Q: What does CCSD(T)//ωB97X-D3(BJ) give for the gas-phase dissociative electron attachment e⁻ + SiMe(NMe2)2 → Si(NMe2)2 + CH3⁻ (remark: not checked against measurements)?
A: The 0 K thermochemical limit for the reaction is 1.64 eV.